Simulation summary

PAsO4 in Pnma, sheet, 2 layers
functional: rev-vdW-DF2
cleavage energy Ecl: 0.93 J m⁻²

InGaAlP3 in P3m1, no. 156, Sn_In, site fraction 1/4
functional: DFT (PBE)
remark: doubtful
substitution energy E_sub: 1.08 eV

Si3C in P-4m2, no. 115, P_Si (next to 2 C), site fraction 1/24
functional: DFT (PBE)
substitution energy E_sub: 0.58 eV

Ga in Cmce, (010) surface, 19.1 Å film
functional: DFT (PBEsol)
E_vac − EF: 4.68 eV
experiment: Ga (Cmce): work function = 4.1 eV

(010)-oriented K2PdO2 surface in Immm, no. 71, t_film = 10.5 Å
functional: DFT (r2SCAN)
electron affinity χ: 1.56 eV

Bi2Sb2STeSe4 in Pm, no. 6, two-dimensional crystal, 1-layer
functional: DFT (LDA)
remark: doubtful
ionization potential (IP): 5.81 eV

Hf4ZrN5 in Cm, no. 8, V_Hf^{0} (site 2 of 4), vs. pure elements, 30 atoms/cell
functional: SevenNet-0 (machine-learned potential)
formation energy: 2.23 eV

(010)-oriented GeSiP2 surface in Cm, no. 8, t_film = 3.5 Å
functional: DFT (PBEsol)
ionization potential (IP): 5.04 eV

(11-20)-oriented Al2NP surface in R3m, no. 160, t_film = 5.2 Å
functional: DFT (PBE)
electron affinity χ: 4.35 eV

(110)-oriented HfGeTe4 surface in Cmc21, no. 36, t_film = 3.8 Å
functional: HSE06@PBE
calculated minimum direct energy gap: 2.084 eV

Te2S in C2, no. 5
functional: PBE+D3(BJ)
remark: doubtful: the cell and its end members may not have kept one structure
mixing energy relative to S and Te in the P3121 structure: -0.269 meV per atom

(11-20)-oriented B2AsSb surface in R3m, no. 160, t_film = 3.5 Å
functional: DFT (r2SCAN)
electron affinity χ: 4.04 eV

Li2TaNbO6 in R3, no. 146
functional: GW (G0W0@PBEsol)
calculated bandgap energy: 5.18 eV

ZrNbBSi in R3m, (11-20) surface, 3.4 Å film
functional: PET-OMat-S (machine-learned potential)
surface energy σ: 2.06 J m⁻²

(11-20)-oriented NaAuTe surface in P63/mmc, no. 194, t_film = 4.7 Å
functional: HSEsol
calculated minimum direct energy gap: 1.203 eV

PbBr2 in Cmce, no. 64, two-dimensional crystal, 1-layer
functional: rev-vdW-DF2
ionization potential (IP): 7.18 eV

TiOBr in Pmmn, no. 59, Te_Br, x_Te = 12.5%
functional: r2SCAN+rVV10
a-axis lattice constant: 3.384 angstrom
b: 4.007 angstrom
lattice parameter c: 8.166 angstrom
⟨d⟩ from the doped site to its 2 NNs: 2.627 angstrom
per-atom volume change ΔV/V0: 3.299 %

MgScAlO4 in R3m, (11-20) surface, 8.2 Å film
functional: revPBE
ionization potential (IP): 5.39 eV

α-cristobalite SiO2, Sb_Si, site fraction 1/8
functional: DFT (PBEsol)
remark: doubtful
per-atom volume change ΔV/V0: 5.231 %

Ga2AlP2As in P3m1, no. 156, Si_P (next to 3 Al and 1 Ga), site fraction 1/8
functional: SCAN
remark: doubtful
total spin moment ms of the cell: 0.215 μB
largest local magnetic moment (spin contribution): 0.027 μB

(110)-oriented MgZnO2 surface in P4/mmm, no. 123, t_film = 6.4 Å
functional: PBEsol+U
ionization potential (IP): 5.17 eV

YNbO4 in P2/c, (001) surface, 7.9 Å film
functional: RPBE
remark: doubtful: it includes the strain energy of another functional's geometry
surface energy σ: 0.55 J m⁻²

BaPbZrNbO6 in I4/mmm, no. 139
functional: DFT (r2SCAN)
remark: doubtful: it includes the strain energy of another functional's geometry
formation energy per atom: -2.85 eV per atom

HfNbC2 in Pmmm, Ti substituting for Hf, under +0.8% of biaxial strain in the (100) plane ({110} on the underlying cubic axes), 1 in 8
functional: DFT (r2SCAN)
near-Fermi-level density of states (DOS, window half-width ≈ 0.4 eV): 0.268 states/eV per atom

AlInGa2O6 in Cm, no. 8
functional: SevenNet-l3i5 (machine-learned potential)
bulk modulus: 141 GPa

Na3PS4, thin (001)-oriented layer, about 14 Å thick, orientation given in the ordered crystal's axes, with tellurium in place of the outermost sulfur
functional: DFT (r2SCAN)
electron affinity χ: 3.88 eV

La2TaNbO8 in P2, no. 3, V_O^{0} (site 4 of 4), 24-atom supercell
functional: DFT (PBEsol)
calculated widest gap in the density of states around EF: 2.739 eV
calculated HOMO-LUMO gap: 0.655 eV

MgI2, V_Mg^{0} in a sheet, I-rich limit, 36-atom supercell
functional: DFT (LDA)
remark: doubtful: it includes the strain energy of another functional's geometry
formation energy: 1.06 eV

InGa3Se3S in P3m1, no. 156, V_Se^{0} (site 3 of 3), vs. pure elements, 32 atoms/cell
functional: MACE-MPA-0+D3(BJ) (machine-learned potential)
formation energy: 2.94 eV

Ti in Fm-3m, no. 225, B_i^{0}, vs. pure elements, 27 atoms/cell
functional: DFT (PBE)
formation energy: -0.57 eV

FeB4 in Pnnm, (010) surface, 5.3 Å film
functional: r2SCAN+rVV10
total magnetic moment per atom: 0.20 Bohr magnetons per atom

GaTeCl, Sn_Ga in a sheet, site fraction 1/12
functional: r2SCAN+D3(BJ)-ATM
total spin moment ms of the cell: 1 μB
largest local magnetic moment (spin contribution): 0.156 μB